First-principles data

Within r2SCAN, In6AlPAs6 (space group Cm) (+2% biaxial strain in the (010) plane, other dimensions held) is found to have a mean distance to the closest neighbouring atom of 2.608 Å, a smallest first-neighbour distance of arsenic of 2.508 Å and a distance from As to its farthest first-shell neighbor of 2.697 Å.
GeSb2Se2Te2 (space group R3m) (+2% uniaxial strain along [11-20], other dimensions held) was studied in rev-vdW-DF2, where its mean distance to the closest neighbouring atom equals 2.877 Å, its smallest first-neighbour distance of tellurium equals 2.817 Å and its distance from Te to its farthest first-shell neighbor equals 3.200 Å.
Ni3 Sn4 (space group C2/m) (+1% strain along [010], no Poisson relaxation) was studied in PBE, where its mean distance to the closest neighbouring atom equals 2.619 Å, its smallest first-neighbour distance of nickel equals 2.560 Å and its distance from Ni to its farthest first-shell neighbor equals 2.784 Å.
Within PBE, Ba3 Cd1 O9 Ta2 (space group P-3m1) (+1.5% biaxial strain parallel to (0001), zero out-of-plane strain) is found to have a mean distance to the closest neighbouring atom of 2.215 Å, a smallest first-neighbour distance of barium of 2.964 Å and a distance from Ba to its farthest first-shell neighbor of 3.065 Å.
N8 Nb1 Zr7 (space group C2/m) (cell parameters taken from Ti7NbN8) was studied in PBEsol, where its mean distance to the closest neighbouring atom equals 2.106 Å and its mean Zr-site bond distance (CN = 6) equals 2.116 Å.
Within r2SCAN, Al3 Te4 Y1 (space group I422) (cell parameters taken from YIn3Te4) is found to have a mean distance to the closest neighbouring atom of 2.960 Å and a mean first-shell distance at the Al site of 3.336 Å.
Within PBEsol, Ni1 Pd1 Pt2 Si4 (space group Pm) ([100]–[010] shear strain: +1.2%) is found to have a mean distance to the closest neighbouring atom of 2.369 Å, a smallest first-neighbour distance of platinum of 2.348 Å and a distance from Pt to its farthest first-shell neighbor of 2.865 Å.
Ga1 In1 O4 Zn1 (space group R3m) (-1.5% strain along [11-20], no Poisson relaxation) was studied in PBEsol, where its mean distance to the closest neighbouring atom equals 1.975 Å, its smallest first-neighbour distance of zinc equals 1.961 Å and its distance from Zn to its farthest first-shell neighbor equals 1.985 Å.
ordered In0.625Al0.375N (space group Cmm2) (cell parameters taken from In5Ga3N8) was studied in PBEsol, where its mean distance to the closest neighbouring atom equals 2.036 Å and its mean Al-site bond distance (CN = 4) equals 1.950 Å.
α-GaPO4 (space group P3121) (+2% biaxial strain in the (0001) plane, other dimensions held) was studied in PBE, where its mean distance to the closest neighbouring atom equals 1.597 Å, its smallest first-neighbour distance of gallium equals 1.843 Å and its distance from Ga to its farthest first-shell neighbor equals 1.849 Å.
Within PBEsol, a 2D sheet of Br1 Ni1 S1 is found to have a mean distance to the closest neighbouring atom of 2.274 Å, a height difference Δz between the highest and lowest atoms of 5.316 Å, a unit-cell edge length a of 3.338 Å, a lattice parameter b of 4.583 Å and a mean Ni-site bond distance (CN = 6) of 2.313 Å.
Within PBEsol, GeSi2O6 (space group C2) (+3% biaxial strain in the (001) plane, other dimensions held) is found to have a mean distance to the closest neighbouring atom of 1.651 Å and a smallest first-neighbour distance of oxygen of 1.634 Å.
Within PBE, Al1 As3 Ga2 (space group I-4m2) (+3% biaxial strain parallel to (001), zero out-of-plane strain) is found to have a mean distance to the closest neighbouring atom of 2.534 Å, a smallest first-neighbour distance of arsenic of 2.529 Å and a distance from As to its farthest first-shell neighbor of 2.543 Å.
Within PBE, HfTaC2 (space group R-3m) (on the lattice of HfZrC2) is found to have a mean distance to the closest neighbouring atom of 2.324 Å and a mean Ta-site bond distance (CN = 6) of 2.307 Å.
MgGeN2 (space group Pna21) (on the lattice of MgSiN2) was studied in PBEsol, where its mean distance to the closest neighbouring atom equals 1.858 Å and its mean Ge-site bond distance (CN = 4) equals 1.820 Å.
O4 V1 W1 (space group Pc) (cell parameters taken from TiVO4) was studied in PBEsol, where its mean distance to the closest neighbouring atom equals 1.880 Å and its mean W-site bond distance (CN = 6) equals 1.964 Å.
Al3NAs2 (space group P3m1) (on the lattice of Al3NP2) was studied in r2SCAN, where its mean distance to the closest neighbouring atom equals 2.124 Å and its mean As-site bond distance (CN = 4) equals 2.316 Å.
A 2D sheet of Pt1 S6 Ti1 Zr1 (ε_biax = +1.5% in plane) was studied in r2SCAN, where its mean distance to the closest neighbouring atom equals 2.440 Å, its height difference Δz between the highest and lowest atoms equals 2.793 Å, its smallest first-neighbour distance of sulfur equals 2.421 Å and its distance from S to its farthest first-shell neighbor equals 2.574 Å.
CuPt-ordered InAs0.5Sb0.5 (+1% biaxial strain parallel to (10-10), zero out-of-plane strain) was studied in PBEsol, where its mean distance to the closest neighbouring atom equals 2.702 Å, its smallest first-neighbour distance of indium equals 2.656 Å and its distance from In to its farthest first-shell neighbor equals 2.847 Å.
N3 Ti1 V1 Zr1 (space group P3m1) ([11-20]–[0001] shear strain: +4.5%) was studied in PBEsol, where its mean distance to the closest neighbouring atom equals 2.079 Å, its smallest first-neighbour distance of vanadium equals 2.038 Å and its distance from V to its farthest first-shell neighbor equals 2.137 Å.
3R-MoS2 (space group R3m) (+3.6% uniaxial strain along [11-20], other dimensions held) was studied in PBE+D3(BJ), where its mean distance to the closest neighbouring atom equals 2.396 Å, its smallest first-neighbour distance of sulfur equals 2.395 Å and its distance from S to its farthest first-shell neighbor equals 2.421 Å.
Within r2SCAN, Mo2 Nb1 W2 (space group Cm) (+3.6% biaxial strain parallel to (001), zero out-of-plane strain) is found to have a mean distance to the closest neighbouring atom of 2.764 Å, a smallest first-neighbour distance of niobium of 2.764 Å and a distance from Nb to its farthest first-shell neighbor of 2.880 Å.
Cu1 P2 (space group P2_1/c) ([010]–[001] shear strain: +0.75%) was studied in PBE, where its mean distance to the closest neighbouring atom equals 2.229 Å, its smallest first-neighbour distance of phosphorus equals 2.207 Å and its distance from P to its farthest first-shell neighbor equals 2.496 Å.
Within PBE, Ga1 In1 N3 Y1 (space group Imm2) (cell parameters taken from YInAlN3) is found to have a mean distance to the closest neighbouring atom of 2.207 Å and a mean Ga-site bond distance (CN = 6) of 2.233 Å.
In2Ga2AlP5 (space group R3m) (-3.6% biaxial strain in the (0001) plane, other dimensions held) was studied in r2SCAN, where its mean distance to the closest neighbouring atom equals 2.364 Å, its smallest first-neighbour distance of aluminum equals 2.334 Å and its distance from Al to its farthest first-shell neighbor equals 2.344 Å.
Cr1 O6 W1 (space group P4cc) (cell parameters taken from WMoO6) was studied in PBEsol (remark: doubtful), where its mean distance to the closest neighbouring atom equals 1.745 Å and its mean Cr-site bond distance (CN = 5) equals 1.765 Å.
Au1 O2 Y1 (space group P3m1) (cell parameters taken from AuBiO2) was studied in PBEsol, where its mean distance to the closest neighbouring atom equals 2.252 Å and its mean Y-site bond distance (CN = 4) equals 2.290 Å.
Within PBEsol, In2 O2 Te1 (space group I4/mmm) (cell parameters taken from Bi2O2Te) is found to have a mean distance to the closest neighbouring atom of 2.489 Å and a mean In-site bond distance (CN = 4) of 2.229 Å.
Ga2 Li1 (space group P6/mmm) was studied in PBEsol (remark: doubtful), where its mean distance to the closest neighbouring atom equals 2.652 Å and its unit-cell edge length a equals 4.339 Å.
Cl4 Cu1 I2 Sr2 (space group I4/mmm) (at 4.5 gigapascals) was studied in r2SCAN, where its mean distance to the closest neighbouring atom equals 2.536 Å.
Within PBEsol, N5 Sc4 V1 (space group R-3m) ([11-20]–[0001] shear strain: +6.75%) is found to have a mean distance to the closest neighbouring atom of 2.119 Å, a smallest first-neighbour distance of scandium of 2.149 Å and a distance from Sc to its farthest first-shell neighbor of 2.281 Å.
Within PBEsol, La2 O4 Pt1 (space group Fmmm) (cell parameters taken from La2NiO4) is found to have a mean distance to the closest neighbouring atom of 2.021 Å and a mean Pt-site bond distance (CN = 4) of 1.913 Å.